Simulation summary

| formula | space group | system | method | substitution energy [eV] |
|---|---|---|---|---|
| CuBS2 | #122 | aluminum substituting for boron, 1 in 10 | PBEsol | -1.2 |